DFT results

compound; system; method; remark; result
a free-standing (-111) film of 8 cation layers cut from monoclinic (P21/c) Hf0.5Zr0.5O2; Hf and Zr in alternate planes, in-plane lattice relaxed, with areas as cut, bare; r2SCAN+rVV10; not checked against measurements; "mean cation Bader charge in cation layer 1 (counted from the face with the higher vacuum level) 2.63 e; mean cation Bader charge in cation layer 2 (counted from the face with the higher vacuum level) 2.66 e; mean cation Bader charge in cation layer 3 (counted from the face with the higher vacuum level) 2.66 e; mean cation Bader charge in cation layer 4 (counted from the face with the higher vacuum level) 2.66 e; mean cation Bader charge in cation layer 5 (counted from the face with the higher vacuum level) 2.66 e; mean cation Bader charge in cation layer 6 (counted from the face with the higher vacuum level) 2.66 e"
t-ZrO2 (100) slab in vacuum (P42/nmc, 8 cation layers); H2O adsorbed on both surfaces at 5 per 37 Å² each, indexed to lattice parameters 3.6, 3.6 and 5.2 Å; r2SCAN+rVV10; not checked against measurements; "mean cation Bader charge in cation layer 1 (counted from the surface, mean of both faces) 2.68 e; mean cation Bader charge in cation layer 2 (counted from the surface, mean of both faces) 2.70 e; mean cation Bader charge in cation layer 3 (counted from the surface, mean of both faces) 2.69 e; mean cation Bader charge in cation layer 4 (counted from the surface, mean of both faces) 2.69 e"
freestanding HfO2 membrane with (100) faces and 6 cation layers, derived from the antipolar orthorhombic Pbca polymorph; bare surfaces, 1 × 2 lateral supercell, indices for lattice parameters 10.0, 5.2 and 5.0 Å; r2SCAN+rVV10; not checked against measurements; "mean cation Bader charge in cation layer 1 (counted from the surface, mean of both faces) 2.56 e; mean cation Bader charge in cation layer 2 (counted from the surface, mean of both faces) 2.65 e; mean cation Bader charge in cation layer 3 (counted from the surface, mean of both faces) 2.66 e"